[HSE06] orthorhombic LiAl(CN2)2 in Pnnm: calculated VBM–CBM gap = 4.46 eV
[HSE06] tetragonal ordered MnTe0.75Se0.25 in I-42m: calculated VBM–CBM gap = 2.80 eV
[r2SCAN with independent particles and HSE06's gap, at long wavelengths] cubic Cs2LiBiF6 in Fm-3m, gap: HSE06, wavelength: 589, thickness: 500: static refractive index in the independent-particle approximation = 1.64, independent-particle birefringence Δn in the long-wavelength limit = 0.000
[r2SCAN+rVV10] rhombohedral Cs3As7 in R3: formation energy per atom = -0.43 eV atom⁻¹
[r2SCAN] tetragonal Mn2Rh4AlGe in P4/mmm: largest atom-resolved magnetic moment = 3.85 μ_B, saturation magnetization = 0.98 T, Fermi-level spin polarization magnitude = 44 %, magnetic energy difference ΔE = E_other − EFM (lowest-energy other order) = 100 meV per magnetic atom
[r2SCAN] orthorhombic Li3O3(O2)2 in Imm2 (remark: the magnetic order is undecided): largest atom-resolved magnetic moment = 0.43 μ_B, saturation magnetization = 0.35 T, Fermi-level spin polarization magnitude = 100 %, magnetic energy difference ΔE = E_other − EFM (lowest-energy other order) = 1 meV per magnetic atom
[r2SCAN] tetragonal Ti2Ni3 in I4/mmm: formation energy per atom = -0.41 eV atom⁻¹
[r2SCAN] α-MnS in Fm-3m: largest atom-resolved magnetic moment = 4.30 μ_B, saturation magnetization = 0.00 T, magnetic energy difference ΔE = E_other − EFM (lowest-energy other order) = -115.7 meV per magnetic atom [lab value: ordered moment = 5 μB (α, for Mn, 4.2 K)]
[r2SCAN] hexagonal ThCoSn in P-62m: formation energy per atom = -0.43 eV atom⁻¹
[HSE06] orthorhombic LiNd2HO3 in Immm (remark: 4f levels left out): calculated Eg (direct) = 4.19 eV
[r2SCAN+rVV10] KPbPS4 in Pnma: density = 3.77 g/cm^3, decomposition energy ΔEd (compound minus competing phases) = -30 meV per atom, cohesive energy (E_coh) = 3.66 eV atom⁻¹ [lab value: KPbPS4 (orthorhombic): density = 3.665 g/cm³ (single crystal, calculated from lattice parameters, X-ray)]
[DD-r2SCANH with spin-orbit coupling] MgSnF6 in R-3: calculated VBM–CBM gap = 11.83 eV
[r2SCAN] rhombohedral TbAgO2 in R-3m: mean atomic volume = 16.7 A^3/atom
[G0W0 with spin-orbit coupling] tetragonal RbSr2Cl5 in I4/mcm: calculated VBM–CBM gap = 8.45 eV
[r2SCAN] tetragonal Ba2Mn2CuAlP4 in P-4m2, transition: Curie: ΔE (magnetically ordered → spin-disordered) = 214 meV per spin, proportion of spin magnitude preserved under magnetic disorder = 101 %, pressure change ΔP induced by magnetic disorder = 0.6 GPa
[r2SCAN+U] rhombohedral Ni2MnTeO6 in R3: total magnetic moment per atom = 0.00 μB/atom
[r2SCAN+D4] 3R-tungsten diselenide in R3m: formation energy per atom = -0.61 eV atom⁻¹ [lab value: WSe2 (P63/mmc): formation enthalpy = -0.6409 eV/atom (powder, 298.15 K, fluorine combustion calorimetry)]
[r2SCAN] orthorhombic Pd2GaSb in Pmn21: total magnetic moment per atom = 0.00 μB/atom
[r2SCAN] Cu3MnO5 in P2/m: mean atomic volume = 10.2 A^3/atom
[r2SCAN+U] orthorhombic Ba4Fe4O9 in Cmmm: calculated Eg (direct) = 1.66 eV
[HSE06] Tl3AsO4 in P63: calculated VBM–CBM gap = 3.38 eV
[r2SCAN] orthorhombic CsBaF3 in Pnma: mean atomic volume = 24.6 A^3/atom
[r2SCAN+U] K2FeAuF6 in Fm-3m: largest atom-resolved magnetic moment = 4.02 μ_B, saturation magnetization = 0.00 T, magnetic energy difference ΔE = E_other − EFM (lowest-energy other order) = -22 meV per magnetic atom
[r2SCAN+U] Rb2NaCrF5 in P4/mmm: largest atom-resolved magnetic moment = 2.88 μ_B, saturation magnetization = 0.00 T, magnetic energy difference ΔE = E_other − EFM (lowest-energy other order) = -33 meV per magnetic atom